In₃Te₄Br (Cm, No. 8) was studied in r2SCAN+rVV10, where its net moment equals 0.0 μB per atom.

Within r2SCAN meta-GGA, Li₂Tc₄O₉ (P-3c1, No. 165) is found to have an energy of formation of -1.8 eV per atom.

Within r2SCAN+U, MnFe₂F₉ (C2/c, No. 15) is found to have a net moment of 0.0 μB per atom.

CdSb2 (I41/amd) was studied in r2SCAN+rVV10, where its density equals 5.70 g/cm³, its energy above competing phases equals 90 meV/atom, its cohesive energy equals 2.25 eV/atom and its states at Fermi level equals 0.34 per eV per atom.